When ordered Si0.75Ge0.25O2 in #115 is calculated with MACE-MPA-0 (machine-learned potential), the formation enthalpy is -2.64 eV per atom.

When Nb2O8TaV in #2 is calculated with DFT (PBE), the formation enthalpy is -2.58 eV per atom.